We ran LDA on trigonal VW$_{3}$S$_{7}$Se in P3m1, no. 156 (with the lattice vectors of NbW$_{3}$S$_{7}$Se) (remark: doubtful: the smearing may have much effect on the result) and found that its net magnetization is 0.02 Bohr magnetons per atom.
When a freestanding sheet of As$_{2}$Se$_{3}$ (arsenic triselenide) (uniaxial strain of +2.4% parallel to the shortest primitive vector, no Poisson relaxation) is calculated with LDA, the average distance from each atom to its closest neighbor is 2.507 Å, the thickness between the outermost atoms is 5.569 Å, the min. Se–1NN distance is 2.418 Å and the longest center-to-vertex distance in the Se coordination polyhedron is 2.987 Å.
When tetragonal CsKBrI in P4mm, no. 99 (biaxially strained by +2% in the (100) plane) is calculated with GW (G₀W₀@PBE), the calculated energy band gap is 6.15 eV.
When monoclinic ScCu$_{2}$AlO$_{4}$ in C2/m, no. 12 is calculated with MACE-MPA-0 (machine-learned potential), the lowest ω$_{opt}$(Γ) (< 0 if imaginary) is 92.05 cm-1.
When trigonal HfZrS$_{4}$ in P-3m1, no. 164 (biaxially strained by -1.2% in the (0001) plane) is calculated with PBE+D3(BJ), the hole effective mass m$_{h}$* harmonically averaged over directions is 0.622 m₀, the strain energy is 3.482 meV/atom and the average in-plane stress (tensile positive) is -2.092 GPa.
When wurtzite BP in P63mc (+1% biaxial strain in the (0001) plane, other dimensions held) is calculated with GGA-PBE, the calculated energy band gap is 1.17 eV. As measured, unstrained BP (F-43m) has a band gap of 2.0 eV (298 K).
We ran LDA on tetragonal MnFe in P4/nmm, no. 129 (biaxially strained by -1.5% in the (001) plane) and found that its DOS within ~0.2 eV of E$_{F}$ is 1.448 states/eV per atom, its average band velocity magnitude at E$_{F}$ is 2.154 10⁵ m/s, its spin polarisation in the vicinity of the Fermi level is 34.18 % and its max. atomic spin moment m$_{s}$ is 2.014 μB.
When orthorhombic Ag$_{3}$Sb in Pmm2, no. 25 is calculated with rSCAN, the calculated energy band gap is 0.00 eV. As measured, Ag3Sb (phase not stated) has a band gap of 0 eV (metallic, no gap).
When tetragonal LaSi$_{2}$TaO$_{8}$ in I-4m2, no. 119 (pressurized to 2.5 GPa) is calculated with PW91, the calculated energy band gap is 3.10 eV.
When rhombohedral Cs$_{4}$CrPtF$_{12}$ in R-3m, no. 166 is calculated with PET-OMat-S (machine-learned potential), the Voigt–Reuss–Hill shear modulus is 5.70 GPa, the modulus of elasticity (Hill average) is 15.08 GPa, the c$_{11}$ is 22.40 GPa, the c$_{12}$ is 10.71 GPa, the c$_{13}$ is 10.11 GPa and the c$_{33}$ is 21.81 GPa.
We ran rev-vdW-DF2 on trigonal Ge$_{2}$As$_{2}$Te$_{5}$ in P-3m1, no. 164 (biaxially strained by -1.2% in the (0001) plane) and found that its calculated energy band gap is 0.17 eV.
When hexagonal Au$_{2}$Sn in P6$_{3}$/mmc, no. 194 is calculated with GGA-PBEsol, the formation enthalpy is -0.02 eV per atom.